InGaZnO₄ (amorphous, low density, 4.75 g/cm³), O atom (bonded to 1 In, 1 Ga and 2 Zn; 2.64 Å from the defect) at an O vacancy holding two H (charge 0; as two H on metals; the missing O was bonded to 2 In, 1 Ga and 1 Zn; nearest metals In at 2.0 Å, Ga at 2.3 Å, In at 2.5 Å, Zn at 2.5 Å and Zn at 3.4 Å) / HSE06 on r²SCAN geometries (remark: such values missed their lab check; a learned potential made the glass) / quadrupole coupling C_Q of ¹⁷O: -2.73 MHz